Formula; System; Method; Remark; Median energy of its other sites above the most stable [eV]
additional Ar atom in a-Ru50Ta50; averaged over cells; r2SCAN on a learned potential's geometries; "a learned potential made the glass; too high, as those sites weren't relaxed in DFT"; 2.55